Simulation summary

MgZrF$_{6}$ (magnesium hexafluorozirconate) [#44] by DFT-r2SCAN -> volume 17.4 Å3/atom